{"formula": "Al(CH3CH(CH2)CH3)2Cl adsorbed on Al-terminated D0₂₃-ZrAl3(110)", "xc": "detailed balance with unit sticking on optB88-vdW//rev-vdW-DF2", "remark": "the same calculation in rev-vdW-DF2 missed its lab check on binding energies; some starts fell apart, so it may be short-lived", "log10 of the desorption rate constant in s⁻¹ (200 °C)": 1.7, "log10 of the desorption rate constant in s⁻¹ (300 °C)": 4.7, "log10 of the desorption rate constant in s⁻¹ (400 °C)": 6.7}
{"formula": "C(CCH2)CHCHCHCH ring adsorbed on Co/Si-terminated CoSi2(110)", "xc": "detailed balance with unit sticking on r2SCAN+rVV10//rev-vdW-DF2", "remark": "the same calculation in rev-vdW-DF2 missed its lab check on binding energies", "log10 of the desorption rate constant in s⁻¹ (200 °C)": -15.7, "log10 of the desorption rate constant in s⁻¹ (300 °C)": -9.5, "log10 of the desorption rate constant in s⁻¹ (400 °C)": -5.1}
{"formula": "CF2O adsorbed on Rh(100)", "xc": "detailed balance with unit sticking on r2SCAN+rVV10//rev-vdW-DF2", "remark": "the same calculation in rev-vdW-DF2 missed its lab check on binding energies; some starts fell apart, so it may be short-lived", "log10 of the desorption rate constant in s⁻¹ (200 °C)": 5.8, "log10 of the desorption rate constant in s⁻¹ (300 °C)": 7.7, "log10 of the desorption rate constant in s⁻¹ (400 °C)": 9.1}
{"formula": "Al(CH3)I2 adsorbate on Al/Cu-terminated θ-phase CuAl2(101)", "xc": "detailed balance with unit sticking on rev-vdW-DF2", "remark": "this method missed its lab check on binding energies; some starts fell apart, so it may be short-lived", "log10 of the desorption rate constant in s⁻¹ (200 °C)": 0.2, "log10 of the desorption rate constant in s⁻¹ (300 °C)": 3.1, "log10 of the desorption rate constant in s⁻¹ (400 °C)": 5.2}
{"formula": "Al(C2H5)F2 adsorbed on Al-terminated NiAl(100)", "xc": "detailed balance with unit sticking on r2SCAN+rVV10//rev-vdW-DF2", "remark": "the same calculation in rev-vdW-DF2 missed its lab check on binding energies", "log10 of the desorption rate constant in s⁻¹ (200 °C)": -12.8, "log10 of the desorption rate constant in s⁻¹ (300 °C)": -7.5, "log10 of the desorption rate constant in s⁻¹ (400 °C)": -3.8}